PET-OMat-S (machine-learned potential) predicts that orthorhombic PdInSn intermetallic (Ima2) has a bulk modulus B of 73 GPa.

SevenNet-0 (machine-learned potential) gives rhombohedral PdAu2Sn4 intermetallic (R-3m) (remark: doubtful: it relaxed to a cell whose proportions differ from the given one's by over 8%) a bulk modulus B of 64 GPa.

DFT-PBEsol predicts that triclinic Ge4S5O3 (P1) has a bulk modulus B of 20 GPa.

PET-OMat-S (machine-learned potential) gives monoclinic NiCuAg3 intermetallic (Cm) a bulk modulus B of 107 GPa.

DFT-PBEsol gives trigonal indium gallium phosphide (InGa5P6) (P3m1) a bulk modulus B of 80 GPa.

SevenNet-l3i5 (machine-learned potential) predicts that monoclinic ordered CsK0.5Rb0.5AgP (Pm) has a bulk modulus B of 14 GPa.

MACE-MPA-0 (machine-learned potential) predicts that AgCd2GaS4 (I-42m) has a bulk modulus B of 52 GPa.

MACE-MPA-0 (machine-learned potential) predicts that trigonal ordered Ba0.5Sr0.5CaOTe (P3m1) has a bulk modulus B of 35 GPa.